First-principles data

An In(Si) center in Ni2La2GeSi (P4mm) (substitution level 1/4) was studied in r2SCAN-L, where its DOS near EF (about ±0.4 eV) equals 0.827 states/eV per atom.
Within DFT-r2SCAN, a neutral Cu-on-Al antisite in CuAl2O4 (Fd-3m) (28-atom cell) is found to have a DOS near EF (about ±0.4 eV) of 0.315 states/eV per atom, a spin polarization P close to the Fermi level of -83.40 %, a net spin magnetisation per cell of 6 Bohr magnetons and a largest local spin magnetic moment μ_spin of 0.884 Bohr magnetons.
Sn3Pb (I-42d) was studied in MS2, where its DOS near EF (about ±0.4 eV) equals 0.497 states/eV per atom and its enthalpy of mixing ΔH_mix with respect to pure I41/amd tin and I41/amd lead equals 11.56 meV atom⁻¹.
Sn2Si6C7Ge (Cm) was studied in DFT-PBEsol, where its DOS near EF (about ±0.4 eV) equals 0.087 states/eV per atom.
TiPt5P (P4/mmm) was studied in DFT-HSE06, where its DOS near EF (about ±0.4 eV) equals 0.413 states/eV per atom.
A B(i)⁰ center in La2Zn4SnGe3 (lanthanum zinc tin germanide) (P-4m2) (30-atom simulation cell) was studied in optPBE-vdW, where its DOS near EF (about ±0.4 eV) equals 0.339 states/eV per atom.
TaW4 (I4/m) was studied in DFT-HSE06, where its DOS near EF (about ±0.4 eV) equals 0.306 states/eV per atom.
A W(Ta) center in tantalum disilicide (P3112) (substitution level 1/9) was studied in TPSS, where its DOS near EF (about ±0.4 eV) equals 0.296 states/eV per atom.
Within DFT-PBEsol, a Ru(Ir) center in CaZrIr4Si4 (calcium zirconium iridium silicide) (P4/mmm) (substitution level 1/12) is found to have a DOS near EF (about ±0.4 eV) of 0.328 states/eV per atom.
Within DFT-HSE06, a neutral Ni vacancy (next to 6 Sn and 3 Y) in YNiSn (P31m) (27-atom cell) is found to have a DOS near EF (about ±0.4 eV) of 0.379 states/eV per atom.
Within DFT-r2SCAN, a Ge(C) center in AlTa3C2 MAX phase (substitution level 1/16) is found to have a DOS near EF (about ±0.4 eV) of 0.206 states/eV per atom.
A Li(i)⁰ center in EuTa2O6 (europium tantalum oxide) (P4/mmm) (36-atom simulation cell) was studied in DFT-PBEsol, where its DOS near EF (about ±0.4 eV) equals 0.918 states/eV per atom, its spin polarization P close to the Fermi level equals 84.51 %, its net spin magnetisation per cell equals 27.44 Bohr magnetons and its largest local spin magnetic moment μ_spin equals 6.687 Bohr magnetons.